compound  space group  case  functional  result
Sc2RhPd  P4/mmm  -  DFT-PBEsol  stiffness matrix element C13 115.7 GPa; stiffness matrix element C33 179.2 GPa; stiffness matrix element C44 55.34 GPa; isotropic Poisson ratio (VRH) 0.352; aggregate compressional wave velocity V_P 5.149 km/s; transverse sound velocity v_t of the polycrystalline aggregate 2.463 km/s
(110) BaSrMgIn surface  F-43m, no. 216  11.7 Å slab  DFT-HSE06  electron work function 2.3 eV
CsRbPdSe2  Imm2, no. 44  -  DFT-HSE06  calculated min. direct gap 2.432 eV
Ti4NbC4  I4/m  B substituting for C, 1 in 16  DFT-r2SCAN  electronic density of states near the Fermi level (within about 0.4 eV) 0.360 states/eV per atom